Compound; Symmetry; System; Functional; Remark; Net spin on the atom (in its Voronoi cell) [electrons]
diamond cubic Si; Fd-3m; Sn on Si's site next to Te on Si's site, charge +1, spin 1/2, about C3v symmetry, nucleus: Te with 3 Si at 2.62 to 2.63 Å and 1 Sn at 2.83 Å, part of the defect, 2.62 Å from the atom with the most spin; PBEsol on HSE06 geometries; probably depends on the cell's size; 0.024
baddeleyite-type hafnium(IV) oxide; -; (W_Hf + Zr_Hf) complex, charge +1, spin 1/2, about C1 symmetry, nucleus: Zr with 7 O at 2.04 to 2.29 Å, part of the defect, 3.45 Å from the atom with the most spin; DD-PBE0 on HSE06 geometries; -; 0.001
4H-carborundum; -; (S_C + V_C) complex, 4H polytype, charge +1, spin 1/2, on the hexagonal site of C and the quasi-cubic site of C, about Cs symmetry, nucleus: Si with 4 C at 1.87 to 1.90 Å, 3.07 Å from the atom with the most spin, mean of 2 alike; DD-PBE0 on HSE06 geometries; -; 0.013